Simulation summary

OH-terminated amorphous SiO2 (4.1 OH nm⁻²), reaction O-[C3H9Si]* + GaMe3 → O-GaMe2* + [C3H9Si]Me (GaMe3 = trimethylgallium) at a full inhibitor layer of (dimethylamino)trimethylsilane (bound by SiMe3(NMe2) + H* → SiC3H9* + C2H7N; 2.8 per nm²), less one molecule per cell,, supercell area of 1.45 nm² by HSE06-D3(BJ)//r²SCAN+rVV10 (remark: not checked against measurements; one patch of a glass that a learned potential made; the slab has a lower form) => apparent activation energy relative to the separated reactants 1.72 eV, activation barrier from the adsorbed state 2.35 eV
clean (111) surface of copper, reaction AlH3(NMe3) → AlH2(NMe3)* + H* (AlH3(NMe3) = trihydrido(trimethylamine)aluminium) at a full inhibitor layer of butanethiol (bound by BuSH → C4H9S* + ½ H2; 6.1 per nm²), supercell area of 1.48 nm² by r²SCAN+rVV10 (remark: not checked against measurements; a surface atom is drawn up, over an unknown barrier; from a constrained structure, not a true saddle) => apparent activation energy relative to the separated reactants 3.20 eV, activation barrier from the adsorbed state 3.44 eV
Si0.5Ge0.5(100)-(2×1) slab with one Cl adsorbed on each atom of the surface dimers, reaction Cl* + PH2(tBu) → H* + PH(tBu)Cl (PH2(tBu) = (tert-butyl)phosphine), supercell area of 1.22 nm² by HSE06-D3(BJ)//r²SCAN+rVV10 (remark: r2SCAN+rVV10 missed its lab check on barriers; a lower path may exist; one random arrangement of the alloy) => apparent activation energy relative to the separated reactants 1.85 eV
clean (110) surface of molybdenum, reaction [C8H17O3P]H* + MoCl5 → [C8H17O3P]MoCl4* + HCl at a full inhibitor layer of octylphosphonic acid (bound by OctPO3H2 → PC8H18O3* + ½ H2; 5.9 per nm²), less one molecule per cell,, supercell area of 1.54 nm² by rev-vdW-DF2//r²SCAN+rVV10 (remark: not checked against measurements; a higher saddle may lie on the way; from a constrained structure, not a true saddle; the reference layer relaxed to a lower form) => apparent activation energy relative to the separated reactants 0.25 eV
distorted bare cubic TaN(100) surface, reaction Hf(NMe2)4 → Hf(NMe2)3* + NMe2* (Hf(NMe2)4 = tetrakis(dimethylamido)hafnium) at a full inhibitor layer of ethanol (bound by EtOH → C2H5O* + ½ H2; 7.8 per nm²), supercell area of 1.54 nm² by optB88-vdW//r²SCAN+rVV10 (remark: not checked against measurements; a structure isn't fully relaxed; from a constrained structure, not a true saddle; its electronic state is in doubt; the ideal slab's distortion is peculiar to this cell; the inhibitors move aside, over an unknown barrier) => apparent activation energy relative to the separated reactants 4.01 eV, activation barrier from the adsorbed state 4.79 eV, shift of the transition-state energy by the inhibitor, inhibited less uninhibited surface, each at its best site 6.85 eV
clean TiN (100) facet, reaction [C8H18O3P]* + Ru(tmm)(CO)3 → [C8H18O3P]Ru(tmm)(CO)2* + CO (Ru(tmm)(CO)3 = tricarbonyl(trimethylenemethane)ruthenium) at a full inhibitor layer of octylphosphonic acid (bound by OctPO3H2 → PC8H18O3* + ½ H2; 5.0 per nm²), supercell area of 1.78 nm² by r²SCAN+rVV10 (remark: not checked against measurements; from a constrained structure, not a true saddle) => apparent activation energy relative to the separated reactants 3.77 eV, activation barrier from the adsorbed state 4.28 eV
OH-terminated monoclinic HfO2(-111) (2.3 terminal and 2.3 bridging OH nm⁻²), reaction [C4H9S]* + MoO2Cl2 → Cl* + [C4H9S]MoO2Cl* at a full inhibitor layer of butanethiol (bound by BuSH + OH* → C4H9S* + H2O; 3.8 per nm²), less one molecule per cell,, supercell area of 1.31 nm² by HSE06-D3(BJ)//r²SCAN+rVV10 (remark: not checked against measurements; from a constrained structure, not a true saddle) => apparent activation energy relative to the separated reactants -1.41 eV, activation barrier from the adsorbed state 0.79 eV
amorphous Ta2O5 with 4.7 OH per nm², reaction O-[C5H13O2Si]* + MoCl5 → O-MoCl4* + [C5H13O2Si]Cl at a full inhibitor layer of trimethoxy(propyl)silane (bound by Si(nPr)(OMe)3 + H* → SiC5H13O2* + CH4O; 1.6 per nm²), 1.27 nm² cell by HSE06-D3(BJ)//r²SCAN+rVV10 (remark: not checked against measurements; an unconfirmed saddle; one patch of a glass that a learned potential made; the slab has a lower form) => apparent activation energy relative to the separated reactants 0.36 eV, activation barrier from the adsorbed state 1.66 eV